A Bi atom occupying a La lattice site (Bi_La) in rhombohedral lanthanum aluminate was studied in r2SCAN with HSE06 band edges (remark: a charge may not be stable; a further charge may be stable), where its minimum stable charge q_min equals -2 e.
Interstitial Pd (Pdᵢ) in hafnon (hafnium silicate) was studied in DD-RSH-CAM (remark: a lower state may be missing; a further charge may be stable; the carriers may be the host's own; a charge may not be stable; this method missed its lab check), where its minimum stable charge q_min equals -4 e.